Computed values

Σ3(331)/(5 5 11)[1-10] asymmetric tilt GB in diamond cubic Si
functional: HSE06
remark: from thin grains and few k-points, so it can be tenths of an eV off; the two grains' band edges are offset, which narrows the gap
calculated Eg: 0.00 eV